Computed values

We ran PBEsol on Ir₃PtB₈ in Fmm2, No. 42 and found that its mean density of states in a window of roughly ±0.4 eV centred on E_F is 0.301 states/eV per atom and its alloy formation enthalpy from the Pmmn parent compounds IrB₂ and PtB₂ is 8.075 meV/atom.